First-principles data

Q: What does r2SCAN+rVV10 give for C16H14BN6Tl [P2_1, #4]?
A: The dE_g/dP is -160 meV/GPa, the calculated band-gap deformation potential dE_g/d ln V is 2.04 eV, the calculated dE_g^dir/d ln V is 2.07 eV and the hydrostatic bulk modulus is 12.8 GPa.

Task: estimate the r2SCAN meta-GGA result for Na5ErMo4O16 [I4_1/a, #88] (remark: 4f levels left out).
Answer: dE_g/dP -0.4 meV/GPa, calculated band-gap deformation potential dE_g/d ln V 0.02 eV, calculated dE_g^dir/d ln V 0.02 eV and hydrostatic bulk modulus 57.5 GPa

Task: estimate the r2SCAN meta-GGA result for CaAu2F8 [P4/mcc, #124].
Answer: dE_g/dP -73.7 meV/GPa, calculated band-gap deformation potential dE_g/d ln V 1.47 eV, calculated dE_g^dir/d ln V 1.47 eV and hydrostatic bulk modulus 19.9 GPa

Q: What does r2SCAN+rVV10 give for Mg2HgZn2Se5 [I-4m2, #119]?
A: The dE_g/dP is 52.1 meV/GPa, the calculated band-gap deformation potential dE_g/d ln V is -2.99 eV, the calculated dE_g^dir/d ln V is -2.99 eV and the hydrostatic bulk modulus is 57.5 GPa.

Q: What does r2SCAN meta-GGA give for ZnSO4 [Cmcm]?
A: The dE_g/dP is 50.1 meV/GPa, the calculated band-gap deformation potential dE_g/d ln V is -3.73 eV, the calculated dE_g^dir/d ln V is -5.88 eV and the hydrostatic bulk modulus is 74.4 GPa.

Q: What does r2SCAN+rVV10 give for C16H14OS [Pc, #7]?
A: The dE_g/dP is -97.3 meV/GPa, the calculated band-gap deformation potential dE_g/d ln V is 1.11 eV, the calculated dE_g^dir/d ln V is 0.74 eV and the hydrostatic bulk modulus is 11.4 GPa.

Task: estimate the r2SCAN+rVV10 result for Sr5SiSb2 [Pnma].
Answer: dE_g/dP -63.5 meV/GPa, calculated band-gap deformation potential dE_g/d ln V 1.84 eV, calculated dE_g^dir/d ln V 1.84 eV and hydrostatic bulk modulus 28.9 GPa

Task: estimate the r2SCAN meta-GGA result for YSiO [R-3m, #166].
Answer: dE_g/dP -10.0 meV/GPa, calculated band-gap deformation potential dE_g/d ln V 1.12 eV, calculated dE_g^dir/d ln V -0.96 eV and hydrostatic bulk modulus 113 GPa